* Zn(C₂H₅)₂* → Zn(C₂H₅)* + C₂H₅* on Ru(0001) with 4.9 C₂H₅/nm² preadsorbed, 1.02 nm² surface supercell: harmonic transition-state theory on RPBE//rev-vdW-DF2 (remark: an adsorbed state may be short-lived; the layer has a lower arrangement that the search missed; the search may have missed a lower arrangement of the layer; no saddle, as the path falls straight to the products; may be too fast, as any rise to the separated fragments isn't counted; the reactant is unbound in this method, so this means little) log10 of the forward rate constant in s⁻¹ (200 °C) 10.3, log10 of the forward rate constant in s⁻¹ (300 °C) 10.7, log10 of the forward rate constant in s⁻¹ (400 °C) 11.0
* HCOOH(a) → HCO(a) + OH(a) on Mo(110) precovered with 4.5 × 10¹⁴ N(CH₃)₂/cm², 1.12 nm² surface supercell: harmonic transition-state theory on RPBE//rev-vdW-DF2 (remark: the layer rearranges into a higher form than its reference, and a lower one may exist; the reactant is unbound in this method, so this means little) log10 of the forward rate constant in s⁻¹ (200 °C) 5.6, log10 of the forward rate constant in s⁻¹ (300 °C) 6.9, log10 of the forward rate constant in s⁻¹ (400 °C) 7.7